Task: estimate the RPA@r²SCAN result for Na6PO5Br [F-43m, cubic] (remark: doubtful: it includes the strain energy of another functional's geometry).
Answer: formation energy -2.10 eV atom⁻¹

Q: What does r²SCAN give for ordered PbSnS0.5Te1.25Se0.25 [P2/m, monoclinic]?
A: The formation energy is -0.43 eV atom⁻¹.